First-principles data

formula, symmetry, system, functional, remark, result
Ti adatom on the Si-terminated (100) surface of FeB-type TiSi, -, "ideal bulk truncation, energetically most favorable termination", RPBE, not checked against measurements; uses lower magnetic states in which it wasn't relaxed; this ideal face wouldn't be stable in equilibrium, "effective formation energy E_f,eff at T = 300 °C, referenced to the stoichiometric bulk -0.13 eV"
the reaction CH3CC* → CH2CC* + H* on Al/Ni-terminated NiAl(110), -, -, rev-vdW-DF2, -, C-H separation at the saddle point for the dissociating bond 1.55 Å; TS imaginary mode frequency with a frozen slab (absolute value) 1016 cm^-1; transition-state net Bader charge of the adsorbate -1.73 e; ΔZPE‡ (forward) -0.14 eV
gas-phase ion-pair formation e⁻ + AlMe(OMe) → Al(OMe)⁺ + CH3⁻ + e⁻, -, -, CCSD(T)//ωB97X-D3(BJ), not checked against measurements, thermochemical threshold at 0 K 10.02 eV
substitutional Si at the C site near the interface between SiO₂ and the polar faces of 4H-SiC, -, "C-terminated (000-1) 4H-SiC/SiO₂ interface 2, site 0.4 Å from it on the 4H-SiC side, bonded to 4 Si", TASK, one site in one model; one charge is only metastable; includes a wider rearrangement of the stack; not converged with the cell's size; the same calculation in HSE06 missed its lab check, (0/-2) charge transition level above the VBM of 4H-SiC 3.62 eV
MnP-type palladium monosilicide, Pnma, -, LAK, not checked against measurements, "(ρ₀λ)_a, constant mean free path 10.8 ×10⁻¹⁶ Ω m²; ρλ along the b axis at constant λ 15.3 ×10⁻¹⁶ Ω m²; ρλ along the c axis at constant λ 16.3 ×10⁻¹⁶ Ω m²; directionally averaged resistivity–mean free path product, constant-λ approximation 13.7 ×10⁻¹⁶ Ω m²"
clean (110) InP, -, "reaction SiH4(g) → SiH3* + H* (dissociative adsorption; SiH3 goes to the P atom and H to the In atom) at two bonded surface atoms (bare In and bare P), A_cell = 1.47 nm²", r2SCAN+rVV10, charges from the smooth valence density, effective Bader charge at the TS geometry of the P atom taking part in the reaction -0.97 e; effective Bader charge at the TS geometry of the In atom taking part in the reaction 0.93 e; effective Bader charge at the TS geometry of the Si atom taking part in the reaction 2.44 e; effective Bader charge at the TS geometry of the H atom taking part in the reaction -0.57 e
CHF₃ over fluorinated m-HfO₂(001) (7.6 F_br per nm²), -, "undissociated, 0.95 molecules/nm²", r2SCAN+rVV10, "not checked against measurements; one of several forms of this termination; the surface is metastable, as it has a lower form", adsorbate binding energy Eb (more negative = stronger binding) -0.64 eV
a 5-atom Ir cluster on monolayer 1T-PtSe2, -, unreacted with the surface, r2SCAN+rVV10, this method missed its lab check; rests on an intact structure that is metastable against reacting with the surface; the program warned about an electronic state, energy of the heaped or upright form less the flat-lying form -1.25 eV